Calculated properties

CoFeB₂(100) surface (Pmn2₁, No. 31), 4.5-Å-thick slab by DFT-PBEsol -> WF 4.97 eV
ScGaAl2O6 (R3), Ge substituting for Ga, 1 in 4 by DFT (LDA) -> cell spin magnetic moment 0.961 μB, maximum local spin moment 0.229 μB